Calculated properties

## incoming N atom adsorbed on Mo(110) with 2.9 (CH3)3CN per nm² already on the surface, 1.75 nm² cell
rev-vdW-DF2 results
net Bader charge of the adsorbate: -1.23 e
ΔΦ_ads: 0.06 eV
ω_max of the adsorbate (harmonic): 553 cm-1